Q: What does DFT-HSE06 give for In3GaAl2P6 [Cm]?
A: The mean distance from P to its 4 nearest neighbours is 2.461 Å.

Q: What does DFT-r2SCAN give for Nb substituting for Cr in CrIr3 [Pm-3m] (1 in 8)?
A: The lattice constant a is 3.819 Å, the mean distance from the doped site to its 12 nearest neighbours is 2.730 Å and the change in volume per atom is 1.044 %.

Task: estimate the SevenNet-0 (machine-learned potential) result for Al8In [No. 139].
Answer: formation energy 0.07 eV per atom

Q: What does MACE-MPA-0 (machine-learned potential) give for MgSr3Ba4Si4 [No. 6]?
A: The shear modulus (Hill average) is 16.05 GPa, the Young's modulus (Hill average) is 41.45 GPa, the highest zone-centre vibration of the computed cell is 243.0 cm⁻¹, the energy of mixing from BaSrSi and BaMgSi in the Pnma structure is 11.68 meV/atom, the Poisson's ratio (Hill average) is 0.291 and the longitudinal speed of sound in a polycrystal is 3.733 km/s.

Q: What does r2SCAN+SOC give for Ta4CN3(11-20) [No. 187] (4.4 Å thick film)?
A: The work function is 4.24 eV.

Q: What does DFT-r2SCAN give for a calcium atom occupying a barium lattice site (Ca_Ba) (site 1 of 2) in YLa3Ba4Te8 [No. 166] (1 in every 8 substituted)?
A: The substitution energy is 0.94 eV.

Q: What does DFT-r2SCAN give for Ni5FeMn4 [No. 12]?
A: The density of states within about 0.2 eV of the Fermi level is 0.742 states/eV per atom, the spin polarisation near the Fermi level is -59.27 % and the largest spin moment on one atom is 3.860 μB.

Q: What does HSE03 give for InCdPS(11-20) [No. 160] (4.1 Å thick film)?
A: The ionization potential is 6.10 eV.